With r2SCAN+rVV10, we obtain for the etch step (*Si)2(*SiF)SiF + HF(g) → (*Si)2SiF2 + *SiHF (HF breaking the Si-Si dimer bond; doped with As; As in place of a subsurface Si, two bonds from the site) on Si(100)(2×1) with two F atoms per dimer (one on each Si) (simulation cell of 1.18 nm²) (remark: this method missed its lab check on barriers; a state is metallic, and so sensitive to the k-mesh; for very heavy doping, and the dopant's effect is uncertain by about 0.1 eV) an activation energy from the adsorbed state of 1.58 eV, a barrier height relative to the separated reactants of 1.15 eV and a backward barrier of 2.72 eV.
With ωB97M-V//r2SCAN+rVV10, we obtain for the reaction C6H12BO3* + H* → C6H13BO3 at a full inhibitor layer of pinacolborane (bound by HBpin + H* → BC6H12O2* + H2; 2.8 per nm²) on amorphous SiO2 with 4.1 OH per nm² (1.45 nm² cell) (remark: r2SCAN+rVV10 missed its lab check on layers' densities and losses; one patch of a glass that a learned potential made; the reference surface relaxed to a lower form; the slab has a lower form) an energy barrier to reaction of 1.81 eV, a ΔEr (products adsorbed on the surface) of 1.48 eV, an energy change of reaction, with the gaseous product released from the surface of 2.26 eV and an E_des of the gaseous product of 0.78 eV.
Calculations on the etch step (*Ge)(*GeH)(*Si)SiH + H2O(g) → (*Ge)(*GeH)(*Si)Si(OH) + H2(g) (H2O replacing H) on Si0.5Ge0.5(100) (2×1) reconstruction with one H on each atom of the dimers (initial Si site coordination: 1 H at 1.49 Å + 1 Si at 2.36 Å + 2 Ge at 2.40/2.45 Å, A_cell = 1.22 nm²) with r2SCAN+rVV10 (remark: this method missed its lab check on barriers; one random arrangement of the alloy) yield an activation energy from the adsorbed state of 1.57 eV, a TS energy relative to separated reactants of 1.32 eV, a reverse barrier from the adsorbed products of 2.00 eV and an overall activation energy with desorption included, taken as the largest climb from any state to a later one of 1.57 eV.
Calculations on the reaction N-H* + Si3H8 → N-SiH2(SiH3)* + SiH4 on amorphous Si3N4 with 4.3 NH2 and 4.3 NH per nm² (1.16 nm² cell) with ωB97M-V//r2SCAN+rVV10 (remark: r2SCAN+rVV10 missed its lab check on barriers; its edge-sharing tetrahedra may be unusually reactive; one patch of a glass that a learned potential made; other bonds change too; the saddle may be that of another motion; the slab has a lower form) yield an activation barrier from the adsorbed state of 1.27 eV and a TS energy relative to separated reactants of 0.56 eV.
Calculations on the etch step (*Ge)2(*GeH)GeF + HF(g) + H2O(g) → (*Ge)(*GeH)GeF2 + *GeH + H2O(g) (HF breaking the Ge-Ge back bond, with H2O as the proton's relay) on Ge(100)-(2×1), with one H on each dimer atom (1.28 nm² cell) with r2SCAN+rVV10 (remark: this method missed its lab check on barriers) yield an activation energy from the adsorbed state of 1.64 eV, a barrier height relative to the separated reactants of 0.52 eV and a reverse barrier from the adsorbed products of 1.01 eV.